Computed values

## SrCaHf2N4 (P4mm), +1.6% biaxial strain in the (001) plane, other dimensions held
DFT-PBEsol results
lowest optical phonon frequency at Γ (imaginary shown as negative): -91.07 1/cm
average electronic part of the relative permittivity: 6.831
long-wavelength refractive index n∞ averaged over polarisation directions: 2.614
optical birefringence (extraordinary minus ordinary): 0.002